Within r²SCAN, Zr3O (space group P6322) is found to have a bulk modulus of 141 GPa.